Computed values

PBEsol gives a (110)-oriented Nb2VMo surface (space group F-43m) (6.7 Å film) a surface energy γ of 2.6 J m⁻².
MACE-MPA-0 (machine-learned potential) predicts that a (10-11)-oriented Fe3Ga2 surface (space group R-3m) (8.3 Å film) has a surface energy γ of 1.4 J m⁻².
vdW-DF3-opt1 predicts that a (110)-oriented ordered W0.5Mo0.5Ge2 surface (space group P4/mmm) (7.0 Å film) (remark: doubtful: it includes the strain energy of another functional's geometry) has a surface energy γ of 1.9 J m⁻².
r2SCAN+D3(BJ) gives the (11-20) surface of TiTaW (space group P3m1) (11.3 Å film) a surface energy γ of 3.1 J m⁻².
r2SCAN gives a (110)-oriented La2YCu3O6 surface (space group C2/m) (3.6 Å film) (remark: doubtful: it includes the strain energy of another functional's geometry) a surface energy γ of 0.8 J m⁻².
LDA predicts that the (100) surface of TlHF2 (space group I4/mcm) (5.9 Å film) (remark: doubtful: it includes the strain energy of another functional's geometry) has a surface energy γ of 0.2 J m⁻².
PBEsol gives a (11-20)-oriented Ca2AuO2Br surface (space group R-3m) (7.5 Å film) a surface energy γ of 0.7 J m⁻².
optB88-vdW gives a (001)-oriented LaRhIn2 surface (space group Cmcm) (4.0 Å film) (remark: doubtful: it includes the strain energy of another functional's geometry) a surface energy γ of 1.2 J m⁻².
PBEsol gives a (11-20)-oriented ordered Hg0.2Zn0.8Se0.2Te0.8 surface (space group R3m) (4.3 Å film) a surface energy γ of 0.2 J m⁻².
r2SCAN gives a (10-10)-oriented rhombohedral barium bismuthate surface (3.6 Å film) a surface energy γ of 0.7 J m⁻².
MACE-MPA-0 (machine-learned potential) predicts that a (11-20)-oriented YAu2In surface (space group P63/mmc) (9.4 Å film) has a surface energy γ of 0.9 J m⁻².
PBEsol+D3(BJ) predicts that a (010)-oriented ordered AgCl0.5Br0.5 surface (space group Fmm2) (17.7 Å film) (remark: doubtful: it includes the strain energy of another functional's geometry) has a surface energy γ of 0.2 J m⁻².
r2SCAN predicts that a (11-20)-oriented rubidium calcium chloride surface (space group R3c) (7.5 Å film) has a surface energy γ of 0.3 J m⁻².
r2SCAN predicts that a (110)-oriented PdAgZn2 surface (space group Fm-3m) (6.5 Å film) has a surface energy γ of 1.1 J m⁻².
PET-OMat-S (machine-learned potential) gives the (10-10) surface of Be3N2 (space group P63/mmc) (9.8 Å film) a surface energy γ of 1.7 J m⁻².
MEAM (force field) gives a (0001)-oriented VCo3 surface (space group R-3m) (19.9 Å film) a surface energy γ of 2.1 J m⁻².